DFT results

Crystal; Case; Theory; Remark; Result
HCOOH/a-SiO2 with 4.1 surface Si-CH3 groups per nm²; non-dissociative adsorption, θ = 0.69 nm⁻²; rev-vdW-DF2//r²SCAN+rVV10; "not checked against measurements; one small patch, and a learned potential made the glass; at best metastable, as a reacted form is lower in r2SCAN+rVV10"; adsorption energy, negative when adsorption is favourable -0.48 eV
Hf(NMe2)4 adsorbed on Mo(110), with half a layer of O in threefold hollows (2×1); non-dissociative adsorption, θ = 0.89 nm⁻²; r²SCAN+rVV10; "not checked against measurements; partly dissociated, with a bond stretched by over 18%; at best metastable, as a reacted form is lower in r2SCAN+rVV10"; adsorption energy, negative when adsorption is favourable -3.36 eV
atomic H adsorbed on Si(100)-(2×1), with one H on each dimer atom; coverage of 0.85 × 10¹⁴ cm⁻²; rev-vdW-DF2//r²SCAN+rVV10; "not checked against measurements; a bond of the surface opens"; "adsorption energy, negative when adsorption is favourable -1.36 eV; adsorption energy referenced to half a gas-phase H2 molecule 1.07 eV"
Ru(CH2CHCHCH2)(PhEt) adsorbed on Ru(0001); PhEt: ethylbenzene; r²SCAN+rVV10//rev-vdW-DF2; the same calculation in rev-vdW-DF2 missed its lab check; "surface binding energy of the adsorbate, Eb (negative if bound) -3.91 eV; formation energy relative to Ru(s), CH4(g) and H2(g) 10.69 eV"